{"compound": "orthorhombic lanthanum lutetium oxide (LaLuO₃)", "space_group": "Pnma, #62", "method": "r2SCAN+U ΔSCF, scaled to measurement", "lowest Ce³⁺ 4f–5d absorption energy [eV]": 3.84, "Ce³⁺ 5d–4f emission energy [eV]": 3.35}